compound	space group	case	functional	computed electronic band gap [eV]
AlRh2NiC	P4/mmm	-	DFT-HSE06	0.00
In2CuSbSe2	I-4m2	using the CuIn2AsSe2 cell parameters	PBEsol+SOC	0.00
ZnRb2O2	I4/mmm	-	r2SCAN+D3(BJ)	2.39
CaZnAsH	R-3m	-	DFT-PBEsol	0.64
Bi2Se2IBr	Pm	+2.4% uniaxial strain along [001]	rVV10	0.93
ordered In0.25Al0.75As0.25Sb0.75	R3m	using the InAl3PSb3 cell parameters	DFT-HSE06	1.19
ordered RbCd0.5Zn0.5F3	Fm-3m	-	DFT-HSE06	5.63
AuCuTlRbI4	C2	-	DFT-HSE06	3.73
B2PSb	R3m	-	DFT-HSE06	0.85
barium orthostannate	Fddd	-	r2SCAN+rVV10	3.18
CuZnO2	P4/mmm	-	vdW-DF3-opt1	0.00
Mo6B3C	Amm2	-1.5% biaxial strain parallel to (001), zero out-of-plane strain	DFT-r2SCAN	0.00